compound; space group; case; theory; remark; result
β-Ga2O3; -; Be at the Ga position (BeGa) (4-fold site), 1 of 16 replaced; SCAN+rVV10; -; "net spin moment of the cell 1 μB; largest spin moment on one atom 0.638 μB"
Cu6Ni6Ag2Co; Fmm2, No. 42; -; r2SCAN; -; "density 9.404 g/cm³; mean distance to the nearest neighbour 2.472 Å; lattice constant a 3.656 Å; lattice constant b 11.00 Å; lattice constant c 17.71 Å; mean distance from Co to its 12 nearest neighbours 2.621 Å"
Bi2SrO4; R-3m, No. 166; -; r2SCAN+rVV10; -; "calculated widest gap near the Fermi level 2.564 eV; calculated gap between filled and empty levels 2.564 eV"
Al4SbTe3; I4/mmm, No. 139; -; r2SCAN; -; volume 24.5 Å³ per atom
GeAs2Te4; Cm, No. 8; -; r2SCAN+rVV10; -; volume 28.0 Å³ per atom
FeCo5Al6; Cmmm; (010) surface, 18.0 Å film; WC; doubtful: it includes the strain energy of another functional's geometry; surface energy 2.66 J/m²
CrHf2N3 (001); Immm, No. 71; d_slab = 4.6 Å; r2SCAN; -; "mean distance to the nearest neighbour 2.140 Å; distance between the film's outermost nuclei 3.009 Å; shortest distance between two atoms 2.110 Å"
InZnNiPd (110); F-43m, No. 216; d_slab = 4.3 Å; HSE06; -; density of states within about 0.2 eV of the Fermi level 0.345 states/eV per atom
PdAl4Si; R-3m; -; r2SCAN; -; "lattice constant a 4.222 Å; lattice constant c 20.34 Å; density 3.847 g/cm³; mean distance to the nearest neighbour 2.515 Å; shortest distance between two atoms 2.465 Å"
In8Sr (100); I4/mmm, No. 139; d_slab = 9.8 Å; BEEF-vdW; doubtful: the cells may differ in a second way, such as a distortion that only some of them made, so their differences needn't come from the stated change; work function 4.00 eV
Co3Zn; P4/mmm; (110) surface, 3.6 Å film; SOGGA; -; net magnetic moment 1.22 μB per atom
Sn6V6La; P6/mmm, No. 191; Sb at the Sn position (Sb_{Sn}) (site 1 of 3), 1 of 18 replaced; PBEsol+DMFT; -; "largest lasting moment of a d shell in the paramagnet 0.355 μB; largest instantaneous moment of a d shell 1.978 μB"